1. W2C (P-31m), O trapped at a vacancy of W: PBEsol on rescaled r2SCAN geometries (remark: not checked against measurements) log10 of the vacancy-to-host-atom ratio at which half of the oxygen is trapped at 100 °C -20.1, log10 of the vacancy-to-host-atom ratio at which half of the oxygen is trapped at 400 °C -11.2, log10 of the vacancy-to-host-atom ratio at which half of the oxygen is trapped at 800 °C -7.1
2. NiSi (#62), V_Ni–O complex: r2SCAN+rVV10 on rescaled r2SCAN geometries (remark: not checked against measurements) log10 of the vacancy-to-host-atom ratio at which half of the oxygen is trapped at 100 °C -29.9, log10 of the vacancy-to-host-atom ratio at which half of the oxygen is trapped at 400 °C -16.6, log10 of the vacancy-to-host-atom ratio at which half of the oxygen is trapped at 800 °C -10.4